First-principles data

| formula | space group | method | formation energy per atom [eV/atom] |
|---|---|---|---|
| WReSe2Te2 | P-6m2 | PBE+D3(BJ) | -0.2 |
| Sn3SSe5 | R3 | PET-OMAD-S+D3(BJ) (machine-learned potential) | -0.4 |